First-principles data

compound & space group & case & functional & remark & result \\
\hline
TiF4 adsorbed on the clean RuAl(110) surface & - & molecularly adsorbed at 1.00 per nm² & r2SCAN+rVV10 & this method missed its lab check & Ead (negative values indicate attraction to the surface) -1.65 eV \\
am-Ga2O3 & - & O atom (of a hydroxyl; neighbours Ga at 1.83 Å (which has 4 O), Ga at 1.93 Å (5 O); H at 1.019 Å; 1.02 Å from the defect) at interstitial H (charge -1; as a hydroxyl; nearest metals Ga at 2.2 Å, Ga at 2.7 Å, Ga at 3.0 Å, Ga at 3.2 Å and Ga at 3.3 Å) & HSE06 ΔSCF on r2SCAN geometries & a learned potential made the glass; metals trap two of the electrons, and in HSE06 such forms are almost never as stable as charge +1; includes a lasting rearrangement of the glass; without the cell's charged background, about 0.2 eV higher per unit of positive charge & O 1s core-level shift (CLS) from the mean O binding energy in the pristine film 0.78 eV \\
nitrogen adatom layer on the silicon-terminated TaSi2(10-12) surface & - & slab cell with a surface area of 1.53 nm² & rev-vdW-DF2 & not checked against measurements; the surface itself rearranges; at best metastable in rev-vdW-DF2; lies above a mixture of thinner and denser layers in rev-vdW-DF2; may be far too high, as forms that rebuild the surface were set aside & average formation energy per adsorbate at a coverage of 11.1 nm⁻², relative to gas-phase N2 -0.88 eV; average formation energy per adsorbate at a coverage of 13.8 nm⁻², relative to gas-phase N2 -0.73 eV \\
aqueous complexation of [Zn(C2H7NO)(H2O)4]²⁺ by C2H7NO yielding [Zn(C2H7NO)2(H2O)2]²⁺ + 2 H2O & - & ligand, in any protonation state: ethanolamine & r2SCAN-D4/SMD//B3LYP-D4 with no outer waters & the same calculation in ωB97M-V/SMD missed its lab check; the method's mean absolute error on like measurements is 8.8 log units & decadic logarithm of the complexation constant at 25 °C 5.5 \\
AlSb & #216 & (111) intrinsic stacking fault, 2% in-plane biaxial compression & HSE06 on r2SCAN geometries & - & potential energy offset for electrons across the fault, cation-face side minus anion-face side 0.001 eV \\
gaseous IrHCl3⁻ & - & anion of: trichlorohydridoiridium & ωB97M-V//ωB97X-D3(BJ) & - & ground-state multiplicity 1 \\
amorphous InGaZnO4 of low density (5.24 g/cm³) & - & Zn atom (bonded to 5 O; 3.04 Å from the defect) at interstitial H (charge +1; as a hydroxyl; nearest metals Ga at 2.4 Å, Zn at 2.5 Å, In at 2.9 Å, Zn at 2.9 Å and Zn at 3.0 Å) & r2SCAN & such values missed their lab check; a learned potential made the glass; includes a lasting rearrangement of the glass & ⁶⁷Zn quadrupole coupling C_Q (eQV_zz/h) -20.3 MHz; ηQ 0.59 \\
InF3(01-12) surface & - & ligand transfer F* + GeCl4 → Cl* + GeFCl3, which hands Cl to a top In atom (originally bonded to 6 F), 1.17 nm² slab cell & HSE06-D3(BJ)//r2SCAN+rVV10 & not checked against measurements & E_ads before reaction (negative = bound) -0.43 eV; E_rxn, isolated reactants to isolated products -0.27 eV; energy of reaction from the isolated reactants to the adsorbed products, without desorption -0.60 eV; desorption energy of the gaseous reaction product 0.33 eV \\